Calculated properties

r2SCAN+rVV10 run on monoclinic C14H10CuO4 (P21/c, monoclinic) finished: effective valence band density of states (300 K) = 2e+20 cm^-3, valence-band separation Ev1 − Ev2 within the VBM spin channel = 0.00 eV, ΔE to VB top of opposite spin = 0.10 eV
r2SCAN+rVV10 run on Y2AuSb4 (P-4m2) finished: G-modulus = 31.9 GPa, elastic modulus = 83.7 GPa, Poisson's coefficient ν = 0.31, ρ_calc = 7.80 g/cc, hydrostatic bulk modulus = 74.2 GPa, universal anisotropy index A^U = 0.24
DFT (r2SCAN) run on monoclinic MgNiSi2 (P21/m, monoclinic) finished: heat of formation = -0.30 eV/atom
DFT (r2SCAN) run on orthorhombic Sr2LaGaO5 (Fmmm, orthorhombic) finished: linear pressure coefficient of Eg = -15.7 meV/GPa, calculated change in band gap per unit volumetric strain = 1.67 eV, hydrostatic bulk modulus = 106 GPa